The (Ca_Al–C_O) defect complex in α-Al2O3 (ground-state configuration in each charge state) was studied in DD-r2SCAN (remark: the supercell may bias an open shell's anisotropy; not checked against measurements), where its min eig(P_ij), elastic dipole tensor, q = -1, E_F − E_VBM = 0 (positive for expansion) equals 19.3 eV, its elastic dipole P_mid (intermediate eigenvalue, positive for outward expansion of the crystal), charge -1, E_F = VBM equals 32.2 eV and its P_max(q = -1, E_F = E_VBM), largest eigenvalue of the elastic dipole tensor (positive = expansion) equals 41.1 eV.

Within optB88-vdW//rev-vdW-DF2, the reaction Al(CH3)2Cl* → Al(CH3)Cl* + CH3* on Al-terminated Al3Ti(110) precovered with 15.0 F per nm² (1.4 nm² cell) (remark: the same calculation in rev-vdW-DF2 missed its lab check on clean surfaces' barriers; the surface itself rearranges; the layer rearranges into a higher form than its reference, and a lower one may exist; the layer has a lower arrangement that the search missed; the barrier may be too high, as the path starts above the reactants' lowest state; may include a further rebuilding of the surface) is found to have a transition-state energy relative to the adsorbed reactant of 1.46 eV.

Within r2SCAN+rVV10, the band of the rock of CH3 bonded to N (the 3rd highest in wavenumber of 4 such; one mode per cell) at the reacting site after the step SiMe3(NMe2) → SiMe3* + NMe2* on bare Au(111) (1.2 nm² cell) (remark: such values missed their lab check in r2SCAN+rVV10; the real surface's full reconstruction is left out; the product may have lower forms) is found to have a harmonic normal-mode frequency of 1084 cm^-1 and a harmonic band position after H → D exchange of 830 cm^-1.

The (O_N–Fe_Ga) defect complex in wurtzite GaN (P6_3mc) (charge 0, spin 2, about Cs symmetry, nucleus: Ga with 4 N at 1.91 to 1.97 Å, 3.18 Å from the atom with the most spin, mean of 2 alike) was studied in HSE06, where its C_Q(⁶⁹Ga) equals -11.0 MHz, its asymmetry parameter η equals 0.24, its site spin magnetisation (Voronoi-cell integration) equals 0.004 electrons, its s-orbital spin population in the atom's PAW sphere equals 0.001 electrons, its atomic p spin population ρ_p (PAW sphere) equals 0.002 electrons and its N_d↑ − N_d↓ in the atom's PAW sphere equals 0.001 electrons.

the reaction Ir(hfac)(CO)2* → Ir(CF3C(O)CC(CF3)O)(CO)2* + H* on Ir(211) precovered with 7.7 NH per nm² (1.82 nm² cell, hfac: hexafluoroacetylacetonate) was studied in r2SCAN+rVV10//rev-vdW-DF2 (remark: the same calculation in rev-vdW-DF2 missed its lab check on clean surfaces' barriers; an adsorbed state may be short-lived; it may split as it lands; the barrier may be far too high, as the path may not begin at the reactant's lowest pose), where its transition-state energy relative to the adsorbed reactant equals 1.33 eV.

Within RPBE//rev-vdW-DF2, the surface step Rh(acac)3* → Rh(CH3C(O)CHC(CH2)O)(acac)2* + H* on a slab of Rh(111) carrying 15.9 preadsorbed Zn atoms per nm² (1.57 nm² cell, acac: acetylacetonate) (remark: the reactant is unbound in this method, so this means little) is found to have a transition-state energy relative to the adsorbed reactant of 3.26 eV.

The point defect Ta_Zn in ordered Mg0.5Zn0.5O (Pmc2_1) (alloy with an ordered atomic arrangement) was studied in r2SCAN, where its Bader charge of the Ta atom in charge state +3 equals 2.91 e and its Bader charge of the Ta atom in charge state +1 equals 2.91 e.

Within optB86b-vdW, a 5-layer stack of WS2 in AbA CaC AbA CaC AbA stacking (sites lettered from the bottom, anions in capitals) (remark: not checked against measurements; this method probably binds layers somewhat too strongly) is found to have an E_b per interface of 25.10 meV Å⁻².